DFT results

GGA-PBE predicts that NaSr2MnAs3 [Cm, #8] has a volume of 26.0 A^3/atom.

LDA gives h-BN [P63/mmc, #194] (under biaxial strain of -1% in the (0001) plane) a conduction-band effective mass of 0.50 m₀.

GGA-PBE gives a sheet of VMoSeTe3 (+2.4% biaxial strain in its plane) a density of electronic states g(E) within roughly 0.2 eV on either side of the Fermi level of 0.512 states/eV per atom, a spin polarization near the Fermi level of -16.13 % and a maximum atom-resolved spin moment of 0.650 μB.

GGA-PBE gives Sc2In3AlN6 [Pmmm, #47] a volume of 11.8 A^3/atom.